SevenNet-l3i5 (machine-learned potential) run on Bi2Te (P-3m1), +1.5% biaxial strain in the (0001) plane, other dimensions held finished: strain energy = 4.073 meV per atom, half-trace of the in-plane stress tensor (compression negative) = 1.178 GPa
PET-OMat-S (machine-learned potential) run on W2IrNi (Pmmm) finished: atomic volume = 14 A^3/atom
LDA run on YScO3 (P2/m) finished: hole effective mass (harmonic mean over directions) = 0.874 m_0
PBEsol run on SnSi2CO8 (P-4m2) finished: formation energy = -1.8 eV atom⁻¹
PBEsol run on CoOCl, isolated sheet finished: average distance from each atom to its closest neighbor = 1.987 Å, thickness excluding van der Waals radii = 4.777 Å, unit-cell edge length a = 3.023 Å, b lattice parameter = 3.687 Å, mean distance d_avg of the 6 nearest atoms from the Co site = 2.004 Å
LDA run on TiSnNbS6 (P3m1), uniaxial strain ε = +2% along [11-20] finished: DOS near EF (about ±0.2 eV) = 0.317 states/eV per atom
PBEsol run on PCoO3 (P4mm), at 5 GPa finished: atomic volume = 10 A^3/atom
PBEsol run on Bi2S3, isolated sheet finished: hole effective mass (harmonic mean over directions) = 0.603 m_0